DFT results

| compound | system | theory | remark | result |
|---|---|---|---|---|
| NiCl₂(101̄4) | ligand transfer Cl* + Al(CH3)3 → CH3* + AlCl(CH3)2, which hands CH3 to a top Ni atom (originally bonded to 5 Cl), in-plane supercell area: 1.44 nm2 | r²SCAN+rVV10 | this method missed its lab check on barriers; a lower path may exist; its electronic state is in doubt; no saddle was found; the product has a lower form | activation energy E_a, referenced to the adsorbed state 2.30 eV; largest cumulative energy rise from any state to a later one on the reaction and desorption pathway 2.30 eV |
| SiO₂ (amorphous, free surface OH: 1.4 nm⁻²) | etch step (*O)SiF3 + HF(g) → *OH + SiF4(g) (HF breaking the last Si-O back bond, with a neighbouring group of the surface as the proton's relay; once the site has reacted with 2 HF), scission of the 1.59 Å bond at the Si with starting bonds Si-F 1.56, 1.57, 1.58 Å and Si-O 1.59 Å, in-plane cell area 1.45 nm² | r²SCAN+rVV10 | this method missed its lab check on barriers; a lower path may exist; one patch of a glass that a learned potential made; one site of one small amorphous model; the surface is metastable, as it has a lower form | forward barrier from the adsorbed state 1.90 eV; E_TS (relative to separated reactants) 1.40 eV; E(TS) − E(adsorbed products) 1.75 eV |
| Si(001) 2×1 surface without co-adsorbates | reaction Cl* + H* → HCl(g) (recombinative desorption) at the two atoms of one dimer (Si-Cl and Ge-H), 2.36 nm² simulation cell | HSE06-D3(BJ)//r²SCAN+rVV10 | r2SCAN+rVV10 missed its lab check on barriers; a lower path may exist; no saddle was found | E_a 2.42 eV |
| H-terminated Si(100)-(2×1), one H per surface dimer atom | reaction SiH4 → SiH3* + H* (opening one of the surface's Si-Si bonds), 1.18 nm² periodic slab model | HSE06-D3(BJ)//r²SCAN+rVV10 | r2SCAN+rVV10 missed its lab check on barriers | activation energy E_a referenced to the adsorbed state 2.30 eV; apparent activation energy relative to the separated reactants 2.01 eV |
| (0001) surface of β-Si₃N₄ bearing 6.0 Si-H bonds and 6.0 NH groups per square nanometer | reaction Si-H* + SiMe3(NMe2) → Si-NMe2* + SiHMe3 (SiMe3(NMe2) = (dimethylamino)trimethylsilane), 1.50 nm² periodic slab model | r²SCAN+rVV10 | this method missed its lab check on barriers | activation energy E_a referenced to the adsorbed state 2.17 eV; apparent activation energy relative to the separated reactants 1.61 eV |
| bare Mo(110) surface | reaction AlMe2* → AlMe* + Me* (further dissociation; following AlMe3 → AlMe2* + Me*; the grafted Al is bonded to three Mo of the surface), 1.12 nm² simulation cell | RPBE//r²SCAN+rVV10 | not checked against measurements | E_a 0.07 eV; ΔE‡_rev 0.22 eV |
| HfF₄(100) | ligand transfer F* + Hacac → acac* + HF, which hands acac to a top Hf atom (originally bonded to 6 F), in-plane supercell area: 1.52 nm2 | r²SCAN+rVV10 | this method missed its lab check on barriers | activation energy E_a, referenced to the adsorbed state 0.64 eV; E_TS relative to the separated reactants -1.46 eV; reverse reaction barrier with the products still adsorbed 0.21 eV; largest cumulative energy rise from any state to a later one on the reaction and desorption pathway 0.95 eV |
| amorphous SiO_x (x = 1.5) in a supercell of composition Si₄₄O₆₆ | reaction Si-Si + HF → Si-F + H-Si of one molecule with one Si-Si bond, for the bond with the lowest-lying transition state identified | PBE0-D3(BJ) on r²SCAN+rVV10 geometries | barely checked against measurements; the glass is a bond-switching model; probably about 0.2 eV too low, to judge by coupled cluster on molecules | E_act with respect to the molecule's most favorable state next to the bond 1.18 eV |
| hydrogenated a-Si containing 10 atomic percent hydrogen (represented by H₁₂Si₁₀₈) | reaction Si-H + H2 → Si-H + H2 of one molecule with one Si-H bond, at one 1.49 Å bond picked as typical, with the attacked Si bonded to 1 H and 3 Si, and the leaving H to 1 Si | r²SCAN on r²SCAN+rVV10 geometries | barely checked against measurements; a learned potential made the glass; other bonds change too; probably about 0.2 eV too low, to judge by coupled cluster on molecules | E_act with respect to the molecule's most favorable state next to the bond 2.30 eV |
| hydroxylated monoclinic ZrO2(-111), with 4.5 bridging OH per nm² | reaction C4H9O2* + H* → C4H10O2 at a full inhibitor layer of butanal (bound by butanal + H* → C4H9O*; 3.0 per nm²), 1.33 nm² cell | r²SCAN+rVV10 | this method missed its lab check on layers' densities and losses; the reference surface relaxed to a lower form | E_a 0.99 eV; E_rxn, adsorbed final state 0.76 eV; reaction energy including product desorption 2.60 eV; desorption energy of the gaseous by-product 1.84 eV |
| H-covered Si(001)-2×1, with one Ga atom just under the site | reaction H* + H* → H2(g) (recombinative desorption) at the two atoms of one dimer (Si-H and Si-H), 2.36 nm² cell | HSE06-D3(BJ)//r²SCAN+rVV10 | r2SCAN+rVV10 missed its lab check on barriers; its electronic state is in doubt | E_a 1.82 eV |
| non-crystalline TiO₂ with 4.1 surface OH groups per square nanometer | reaction MoOCl4 → MoOCl3* + Cl*, 1.46 nm² periodic slab model | optB88-vdW//r²SCAN+rVV10 | r2SCAN+rVV10 missed its lab check on barriers; a lower path may exist; one patch of a glass that a learned potential made | activation energy E_a referenced to the adsorbed state 0.53 eV; apparent activation energy relative to the separated reactants -0.65 eV |
| hydroxylated monoclinic HfO2(-111), with 2.3 terminal OH and 2.3 bridging OH per nm² | reaction O-Hf(NEtMe)3* → O-Hf(NEtMe)(NMeCHMe)* + HNEtMe (hydrogen transfer between ligands; following O-H* + Hf(NEtMe)4 → O-Hf(NEtMe)3* + HNEtMe; the grafted Hf is bonded to two O of the surface), 1.31 nm² cell | RPBE//r²SCAN+rVV10 | not checked against measurements | E_a (relative to the path's starting point) 1.38 eV; reverse activation barrier measured from the adsorbed final state 0.43 eV; max(E_j − E_i) over all states i and later states j of the reaction path, including the desorbed state 1.45 eV |
| H-terminated 4H-SiC(112̄0) | reaction H* + H* → H2(g) (recombinative desorption) at two bonded surface atoms (Si-H and C-H), 1.07 nm² simulation cell | rev-vdW-DF2//r²SCAN+rVV10 | r2SCAN+rVV10 missed its lab check on barriers | E_a 3.37 eV; reverse activation barrier measured from the adsorbed final state 0.60 eV |
| non-crystalline Al₂O₃ with 7.2 surface OH groups per square nanometer | reaction Ru(chd)(CO)3 → Ru(chd)(CO)2* + CO (Ru(chd)(CO)3 = tricarbonyl(1,3-cyclohexadiene)ruthenium), 1.11 nm² periodic slab model | HSE06-D3(BJ)//r²SCAN+rVV10 | r2SCAN+rVV10 missed its lab check on barriers; one patch of a glass that a learned potential made; other bonds change too; the slab has a lower form | activation energy E_a referenced to the adsorbed state 1.60 eV; apparent activation energy relative to the separated reactants 0.61 eV |
| otherwise H-covered GaN(0001) | reaction Al(CH3)3(g) + NH2* → NH(Al(CH3)2)* + CH4(g) (exchange with a surface group; the two bonds swap partners) at a surface Ga atom, H on three top atoms in four, a neighbouring Ga bears H, 1.05 nm² cell | rev-vdW-DF2//r²SCAN+rVV10 | not checked against measurements; other bonds change too; the surface rearranged as it relaxed | E_a (relative to the path's starting point) 1.79 eV; TS energy vs. separated reactants -0.30 eV; reverse activation barrier measured from the adsorbed final state 1.42 eV |
| non-crystalline Ta₂O₅ with 4.7 surface OH groups per square nanometer | reaction O-[C3H9Si]* + Ru(EtCp)2 → O-Ru(EtCp)* + [C3H9Si]EtCp (Ru(EtCp)2 = bis(ethylcyclopentadienyl)ruthenium) at a full inhibitor layer of (dimethylamino)trimethylsilane (bound by SiMe3(NMe2) + H* → SiC3H9* + C2H7N; 3.9 per nm²), 1.27 nm² periodic slab model | r²SCAN+rVV10 | not checked against measurements; crowded by its periodic images; from a constrained structure, not a true saddle; one patch of a glass that a learned potential made; the slab has a lower form | activation energy E_a referenced to the adsorbed state 6.48 eV |
| Re(0001) with 8.6 O per nm² on its terrace | etch step *ReO2 + *O → ReO3(g) (the Re is an adatom, and takes O from the terrace), 1.05 nm² cell | rev-vdW-DF2//r²SCAN+rVV10 | not checked against measurements; a higher saddle may lie on the way | E_a 1.14 eV; reverse reaction barrier with the products still adsorbed 0.47 eV |
| H-covered diamond(001)-2×1 | reaction CH3(g) + H* → CH4(g) (abstraction by a radical) at a surface C atom, 1.01 nm² simulation cell | rev-vdW-DF2//r²SCAN+rVV10 | r2SCAN+rVV10 missed its lab check on barriers | E_a (relative to the adsorbed state) 0.31 eV; TS energy vs. separated reactants 0.19 eV; reverse activation barrier measured from the adsorbed final state 0.47 eV; max(E_j − E_i) over all states i and later states j of the reaction path, including the desorbed state 0.31 eV |
| 2×1-reconstructed clean Ge(001) | reaction As (adatom) + Ge (top layer) → As (top layer) + Ge (adatom) (an adatom's exchange into the top layer), 2.56 nm² simulation cell | r²SCAN+rVV10 | not checked against measurements | E_a 0.97 eV; ΔE‡_rev 1.00 eV |
| amorphous SiOCN (hydrogen content 11 at.%, cell composition Si₄₀O₄₀N₁₈C₁₀H₁₄) | reaction Si-O + NH3 → Si-NH2 + H-O of one molecule with one Si-O bond, at one 1.68 Å bond picked for a low transition state, with the attacked Si bonded to 2 O, 1 N and 1 C, and the leaving O to 2 Si at an angle of 153° to the bond | r²SCAN+rVV10 | barely checked against measurements; the glass is a bond-switching model; other bonds change too; probably about 0.2 eV too low, to judge by coupled cluster on molecules; the highest of 2 saddles; includes the molecule's move from another atom, where it may react more easily | E_act with respect to the molecule's most favorable state next to the bond 0.88 eV |
| β-Ga₂O₃(010) slab with a fluorinated surface holding 11.6 F per nm² | ligand transfer F* + AlCl2(CH3) → Cl* + AlFCl(CH3), which hands Cl to a top Ga atom (originally bonded to 3 F and 2 O), in-plane supercell area: 1.37 nm2 | rev-vdW-DF2//r²SCAN+rVV10 | r2SCAN+rVV10 missed its lab check on barriers; a higher saddle may lie on the way; a lower path may exist; the surface is metastable, as it has a lower form | activation energy E_a, referenced to the adsorbed state 0.78 eV; E_TS relative to the separated reactants -1.46 eV; reverse reaction barrier with the products still adsorbed 0.70 eV; largest cumulative energy rise from any state to a later one on the reaction and desorption pathway 1.59 eV |
| bare W(110) surface | reaction HfCp(NMe2)3 → Hf(NMe2)3* + C5H5* (HfCp(NMe2)3 = (cyclopentadienyl)tris(dimethylamido)hafnium), 1.13 nm² periodic slab model | optB88-vdW//r²SCAN+rVV10 | r2SCAN+rVV10 missed its lab check on barriers; a higher saddle may lie on the way; crowded by its periodic images; the adsorbed molecule has a nearly broken bond; the saddle may be that of another motion | activation energy E_a referenced to the adsorbed state 1.08 eV |
| bare TiN(100) | reaction ethanedithiol → C2H5S2* + H* (by S-H scission, with the H going to the surface's N; ethanedithiol = 1,2-ethanedithiol), 1.16 nm² cell | RPBE//r²SCAN+rVV10 | r2SCAN+rVV10 missed its lab check on barriers; its electronic state is in doubt | activation energy E_a referenced to the adsorbed state 0.21 eV |
| bare Cu(111) surface | reaction Hf(MeCp)2Me(OMe) → C14H19HfO* + H* (by C-H scission; Hf(MeCp)2Me(OMe) = methoxo(methyl)bis(methylcyclopentadienyl)hafnium), 1.48 nm² periodic slab model | rev-vdW-DF2//r²SCAN+rVV10 | r2SCAN+rVV10 missed its lab check on barriers | activation energy E_a referenced to the adsorbed state 1.34 eV; apparent activation energy relative to the separated reactants 0.46 eV |
| native copper oxide modeled as Cu₂O(100) with 5.6 bridging OH nm⁻² | reaction Ru(tmm)(CO)3 → C7H5O3Ru* + H* (by C-H scission; Ru(tmm)(CO)3 = tricarbonyl(trimethylenemethane)ruthenium), 1.43 nm² periodic slab model | HSE06-D3(BJ)//r²SCAN+rVV10 | r2SCAN+rVV10 missed its lab check on barriers; a lower path may exist | activation energy E_a referenced to the adsorbed state 1.65 eV; apparent activation energy relative to the separated reactants 0.84 eV |
| amorphous MgSiO3 | reaction Mg-O + H2O → Mg-OH + H-O of one molecule with one Mg-O bond, at one 3.04 Å bond picked as typical, with the attacked Mg bonded to 5 O, and the leaving O to 2 Si at angles of 77° and 149° to the bond | r²SCAN on r²SCAN+rVV10 geometries | barely checked against measurements; a learned potential made the glass; other bonds change too; probably about 0.2 eV too low, to judge by coupled cluster on molecules; the search is unsure in glasses with a metal; includes the molecule's move from another atom, where it may react more easily; the attacked bond doesn't fully break | E_act with respect to the molecule's most favorable state next to the bond 1.86 eV |
| bare Rh(111) surface | reaction F* + H* → HF (ligand's removal by adsorbed hydrogen; following HF → F* + H*), 0.99 nm² simulation cell | rev-vdW-DF2//r²SCAN+rVV10 | not checked against measurements; its electronic state is in doubt; r2SCAN+rVV10's magnetism here may be an artefact | E_a 0.76 eV; reverse activation barrier measured from the adsorbed final state 0.55 eV |
| bare NiSi(010) slab cut from the Pnma cell with b as its shortest edge | reaction BuSH → C4H9S* + H* (by C-H scission; BuSH = butanethiol), 1.13 nm² periodic slab model | rev-vdW-DF2//r²SCAN+rVV10 | r2SCAN+rVV10 missed its lab check on barriers; the slab has a lower form | activation energy E_a referenced to the adsorbed state 1.11 eV; apparent activation energy relative to the separated reactants -0.06 eV |